Calculated properties

Calculations on AgCd3NbTa5 (space group Amm2, no. 38) with DFT-LDA (remark: doubtful: it includes the strain energy of another functional's geometry) yield a ΔH_mix relative to Ta6Cd3Ag (Amm2) and Nb6Cd3Ag (Amm2) of 4.941 meV per atom.